First-principles data

At the MS-B86bl level, Al1 Rh4 Ti1 Zn2 (P4/mmm) shows an electronic density of states near the Fermi level (within about 0.4 eV) of 0.230 states/eV per atom. According to r2SCAN meta-GGA, Hf1 Pb1 Sn1 (Amm2) (1/1 superlattice) has a mean atomic volume of 23.8 A^3/atom. At the HSE06 hybrid DFT level, H1 Mg1 P1 Sr1 (P-6m2) (remark: doubtful: the cell's symmetry or starting geometry may have kept it from a lower structure) shows an electron effective mass of 0.33 m_e. At the r2SCAN meta-GGA level, Cd1 Hg2 Mg1 Se4 (Pmm2) shows an electron effective mass of 0.06 m_e. According to r²SCAN+rVV10, WRh2Co (Ama2) has a net magnetization of 0.28 Bohr magnetons per atom. At the DFT (PBEsol) level, C2 Cr1 V4 Zr1 (C2/m) (2/2 superlattice) shows a ΔE<sub>f</sub> of -0.27 eV/atom. At the WC level, Rb1 S2 Sc1 (R3m) (remark: doubtful: it includes the strain energy of another functional's geometry) shows a ΔE<sub>f</sub> of -1.78 eV/atom. At the DFT-LDA level, Hf1 Te4 V1 (P-3m1) (1/1 superlattice) shows a net magnetization of 0.13 Bohr magnetons per atom.